Simulation summary

r2SCAN run on CsInSe [Cmcm, orthorhombic] finished: volume = 39.3 Å³ per atom
PBEsol run on Hf2Zr2Se4Te3S, isolated sheet, +2% uniaxial strain along a shortest lattice vector finished: energy relative to the unstrained cell = 2.800 meV/atom, uniaxial stress, positive in tension = 1.107 N/m
PBE+D3(BJ) run on ordered Cd0.5Hg0.5Br2 [P-4m2, tetragonal], +1.5% biaxial strain in the (001) plane finished: energy relative to the unstrained cell = 0.721 meV/atom, mean in-plane stress, positive in tension = 0.246 GPa
PBEsol run on SrGdCuO4 [I4mm, tetragonal] finished: net moment = 1.00 μB per atom
PBE+U run on Ba6Y2Co4O15 [C2, monoclinic] finished: net moment = 0.00 μB per atom
r2SCAN+D4 run on GaAl2As2Bi [P3m1, trigonal] finished: volume = 25.5 Å³ per atom
PBEsol run on Eu2AgCuP2 [P-6m2] finished: largest spin moment on one atom = 6.548 μB
MACE-MPA-0 (machine-learned potential) run on Mg2InGaAl2O8 [Pm] finished: volume = 11.0 Å³ per atom